{"formula": "GeSi3", "sg": "P-4m2, #115", "case": "La replacing Si (La_Si), an ordered alloy, on the 2g site with 2 Si + 2 Ge neighbours at a mean 2.38 Å", "xc": "r²SCAN", "La–Ge nearest-neighbour bond length for charge +1 [Å]": 2.81, "La dopant offset from the lattice site at q = +1 [Å]": 1.03, "La–Si nearest-neighbour bond length for charge 0 [Å]": 2.91, "La dopant offset from the lattice site at q = 0 [Å]": 0.98, "La–Si nearest-neighbour bond length for charge -1 [Å]": 2.83, "La dopant offset from the lattice site at q = -1 [Å]": 1.09}